First-principles data

We ran DFT-PBE on Sr<sub>2</sub>AuAs (space group Fm-3m) and found that its mean atomic volume is 28.0 Å³/atom.